{"formula": "Ni2SiO4 spinel", "case": "hydrogen atom occupying an oxygen lattice site, with 12.5% hydrogen", "xc": "r2SCAN", "total magnetic moment per cell [μB]": 7, "maximum spin magnetic moment on a single atom [μB]": 1.698}
{"formula": "Rb2LiFeF6", "sg": "#225", "case": "tin atom occupying an iron lattice site, 1 of 4 replaced", "xc": "SCAN+rVV10", "total magnetic moment per cell [μB]": 14, "maximum spin magnetic moment on a single atom [μB]": 4.108}
{"formula": "MoBiF6", "sg": "#148", "case": "neutral bismuth antisite on the molybdenum site, 32-site supercell", "xc": "MS-B86bl", "total magnetic moment per cell [μB]": 9, "maximum spin magnetic moment on a single atom [μB]": 2.590}
{"formula": "Sc2Se2Te", "sg": "Immm", "case": "Sb substituting for Te, 1 in 9", "xc": "r²SCAN+rVV10", "total magnetic moment per cell [μB]": 1, "maximum spin magnetic moment on a single atom [μB]": 0.428}
{"formula": "CdZnSSe", "sg": "#156", "case": "chlorine atom occupying a sulfur lattice site (next to 4 Cd), with 25% chlorine", "xc": "WC", "remark": "doubtful", "total magnetic moment per cell [μB]": 0.152, "maximum spin magnetic moment on a single atom [μB]": 0.026}
{"formula": "Sr2SnO4", "sg": "#64", "case": "scandium atom occupying a tin lattice site, with 25% scandium", "xc": "PBEsol", "total magnetic moment per cell [μB]": 1, "maximum spin magnetic moment on a single atom [μB]": 0.192}
{"formula": "Ba2ZrTiO6", "sg": "#225", "case": "gallium atom occupying a titanium lattice site, 1 of 4 replaced", "xc": "r2SCAN", "remark": "doubtful", "total magnetic moment per cell [μB]": 0.331, "maximum spin magnetic moment on a single atom [μB]": 0.032}
{"formula": "ScBr2I", "sg": "#12", "case": "zirconium atom occupying a scandium lattice site, 1 of 8 replaced", "xc": "r2SCAN", "total magnetic moment per cell [μB]": 1, "maximum spin magnetic moment on a single atom [μB]": 0.547}
{"formula": "KGeCl3", "sg": "#11", "case": "antimony atom occupying a germanium lattice site, 1 of 6 replaced", "xc": "LDA", "total magnetic moment per cell [μB]": 1, "maximum spin magnetic moment on a single atom [μB]": 0.643}
{"formula": "CuInW2O8", "sg": "P2", "case": "neutral W vacancy (site 2 of 2), 24-atom cell", "xc": "r2SCAN", "total magnetic moment per cell [μB]": 4, "maximum spin magnetic moment on a single atom [μB]": 0.957}
{"formula": "rock-salt CrN", "case": "silicon atom occupying a chromium lattice site, 1 of 16 replaced", "xc": "PBEsol", "remark": "not the ground state; doubtful", "total magnetic moment per cell [μB]": 29.19}
{"formula": "L12 MnPt3", "sg": "#221", "case": "antimony atom occupying a platinum lattice site, 1 of 24 replaced", "xc": "HSE12", "remark": "doubtful", "total magnetic moment per cell [μB]": 41.38}
{"formula": "Ba2ZrSnO6", "sg": "#225", "case": "phosphorus atom occupying an oxygen lattice site, 1 of 24 replaced", "xc": "r²SCAN+D3(BJ)", "total magnetic moment per cell [μB]": 1, "maximum spin magnetic moment on a single atom [μB]": 0.408}
{"formula": "Ba3ZrFe2O9", "sg": "#164", "case": "calcium atom occupying a barium lattice site (site 2 of 2), 1 of 9 replaced", "xc": "r2SCAN", "total magnetic moment per cell [μB]": 24}
{"formula": "LuGaB2O6", "sg": "#148", "case": "nitrogen atom occupying an oxygen lattice site, with 8.33% nitrogen", "xc": "PBEsol", "total magnetic moment per cell [μB]": 1, "maximum spin magnetic moment on a single atom [μB]": 0.459}
{"formula": "GaAlO3", "sg": "#8", "case": "lead atom occupying a gallium lattice site (site 2 of 3), 1 of 9 replaced", "xc": "LDA", "total magnetic moment per cell [μB]": 0.926, "maximum spin magnetic moment on a single atom [μB]": 0.408}
{"formula": "ZnS", "sg": "#156", "case": "arsenic atom occupying a zinc lattice site (site 1 of 8), 1 of 24 replaced", "xc": "r²SCAN+rVV10", "total magnetic moment per cell [μB]": 1, "maximum spin magnetic moment on a single atom [μB]": 0.357}
{"formula": "α-CdP2", "case": "lithium atom occupying a cadmium lattice site, 1 of 8 replaced", "xc": "LDA", "remark": "doubtful", "total magnetic moment per cell [μB]": 0.000, "maximum spin magnetic moment on a single atom [μB]": 0.000}
{"formula": "MgAl2GeN4", "sg": "Pm", "case": "S substituting for N (next to 1 Al, 1 Ge and 2 Mg), 1 in 16", "xc": "LDA", "total magnetic moment per cell [μB]": 0.926, "maximum spin magnetic moment on a single atom [μB]": 0.438}
{"formula": "SrFeGa4", "sg": "Pmma", "case": "Si substituting for Ga (4-fold site), 1 in 16", "xc": "r2SCAN", "remark": "doubtful: a label or description may not fit the structure that was computed", "total magnetic moment per cell [μB]": 5.731}
{"formula": "Sn2Ge3SiN8", "sg": "#160", "case": "neutral germanium vacancy, 28-site supercell", "xc": "r²SCAN+D3(BJ)", "total magnetic moment per cell [μB]": 4, "maximum spin magnetic moment on a single atom [μB]": 0.556}
{"formula": "cubic antiperovskite Ca3GeO", "sg": "Pm-3m", "case": "C substituting for O, 25% C", "xc": "r²SCAN+rVV10", "remark": "doubtful: the moment doesn't fit the electron count, so bands are partly filled on this k-mesh", "total magnetic moment per cell [μB]": 0.889, "maximum spin magnetic moment on a single atom [μB]": 0.494}
{"formula": "MoMnF5", "sg": "#15", "case": "neutral manganese vacancy, 28-site supercell", "xc": "r2SCAN", "total magnetic moment per cell [μB]": 5, "maximum spin magnetic moment on a single atom [μB]": 4.586}
{"formula": "delafossite AgInO2", "sg": "R-3m", "case": "Cr substituting for Ag, 25% Cr", "xc": "r2SCAN", "total magnetic moment per cell [μB]": 4.907}
{"formula": "chalcopyrite CuAlSe2", "sg": "I-42d", "case": "B substituting for Cu, 1 in 8", "xc": "BEEF-vdW", "remark": "doubtful: the moment doesn't fit the electron count, so bands are partly filled on this k-mesh", "total magnetic moment per cell [μB]": 0.662, "maximum spin magnetic moment on a single atom [μB]": 0.130}
{"formula": "CsYbS2", "sg": "#166", "case": "arsenic atom occupying a sulfur lattice site, 1 of 14 replaced", "xc": "r2SCAN", "remark": "4f levels left out; 4f moments left out", "total magnetic moment per cell [μB]": 1, "maximum spin magnetic moment on a single atom [μB]": 0.326}
{"formula": "tetradymite-type Bi2Se2Te", "case": "carbon atom occupying a selenium lattice site, 1 of 14 replaced", "xc": "r²SCAN+D3(BJ)-ATM", "remark": "doubtful: the moment doesn't fit the electron count, so bands are partly filled on this k-mesh", "total magnetic moment per cell [μB]": 1.778, "maximum spin magnetic moment on a single atom [μB]": 0.724}
{"formula": "rock-salt SrS", "sg": "Fm-3m", "case": "neutral H interstitial, 32-atom cell", "xc": "r2SCAN", "total magnetic moment per cell [μB]": 1}
{"formula": "KHClI", "sg": "#6", "case": "neutral hydrogen vacancy, 32-site supercell", "xc": "r2SCAN", "total magnetic moment per cell [μB]": 1, "maximum spin magnetic moment on a single atom [μB]": 0.420}
{"formula": "Bi6TeO12", "sg": "#148", "case": "germanium atom occupying a bismuth lattice site, with 16.7% germanium", "xc": "r2SCAN", "total magnetic moment per cell [μB]": 1, "maximum spin magnetic moment on a single atom [μB]": 0.159}
{"formula": "Fe2ZnAl", "sg": "P4/mmm", "case": "neutral Zn-on-Fe antisite, 32-atom cell", "xc": "PBEsol", "remark": "doubtful", "total magnetic moment per cell [μB]": 29.34}
{"formula": "CoGaB2O6", "sg": "#148", "case": "tin atom occupying a gallium lattice site, 1 of 4 replaced", "xc": "DD-r²SCANH", "remark": "doubtful: the cells may be in different spin or electronic states, so their differences needn't come from the stated change", "total magnetic moment per cell [μB]": 15, "maximum spin magnetic moment on a single atom [μB]": 3.284}